{"compound": "one NH3 molecule on free-standing monolayer h-BN with a ten-atom hole (two fused rings) whose 8 rim atoms each carry one H", "system": "the relaxed defect's two sides differ, and one is called the upper, in its physisorption well on the upper side", "method": "r²SCAN+rVV10", "height of its centre of mass above the sheet's mid-plane [Å]": 1.58, "lateral distance of its centre of mass from the defect's centre [Å]": 0.15, "angle between the line from the molecule's N to the mean of its H and the normal that points away from the sheet [degrees]": 50, "Bader charge of the molecule [e]": 0.01, "shortest distance from the molecule's N to the sheet's H [Å]": 2.32, "shortest distance from the molecule's H to the sheet's H [Å]": 2.15}